## BaInSb (Pnma, No. 62)
PET-OMAD-S (machine-learned potential) results
remark: without LO-TO splitting
highest zone-center phonon: 154 cm⁻¹

## Hf8Sn (I4/mmm, No. 139)
DFT-PBEsol results
remark: without LO-TO splitting
highest zone-center phonon: 146 cm⁻¹

## NbVO5 (P4/nmm, No. 129)
DFT-PBEsol results
remark: without LO-TO splitting
highest zone-center phonon: 979 cm⁻¹

## LaIrAuAl5 (Imm2, No. 44)
PET-OMAD-S (machine-learned potential) results
remark: without LO-TO splitting
highest zone-center phonon: 442 cm⁻¹

## ordered CdSe0.2Te0.8 (I-4m2, No. 119)
Stillinger-Weber (force field) results
remark: without LO-TO splitting
highest zone-center phonon: 237 cm⁻¹

## AgCu (Cmmm)
EAM (force field) results
remark: without LO-TO splitting
highest zone-center phonon: 250 cm⁻¹

## MgScPd4Sn2 (R-3m, No. 166)
PET-OMat-S (machine-learned potential) results
remark: without LO-TO splitting
highest zone-center phonon: 235 cm⁻¹

## CaY2As2 (P4/mbm, No. 127)
DFT-PBEsol results
remark: without LO-TO splitting
highest zone-center phonon: 222 cm⁻¹

## ScRuIn (P-62m)
DFT-PBEsol results
remark: without LO-TO splitting
highest zone-center phonon: 239 cm⁻¹

## MgTaRuIr (F-43m, No. 216)
DFT-PBEsol results
remark: without LO-TO splitting
highest zone-center phonon: 335 cm⁻¹

## ordered Cd0.6Zn0.4Te (Cm, No. 8)
DFT-PBEsol results
remark: without LO-TO splitting
highest zone-center phonon: 179 cm⁻¹

## MgGaAs (C2, No. 5)
MACE-MPA-0 (machine-learned potential) results
remark: doubtful; without LO-TO splitting
highest zone-center phonon: 268 cm⁻¹